DFT results

Formula  Space group  Method  Electronic DOS in a window of about ±0.4 eV centered on the Fermi energy [states/eV per atom]
ordered Zr₀.₅Ti₀.₅VN₂  R3̄m, no. 166  r²SCAN  0.635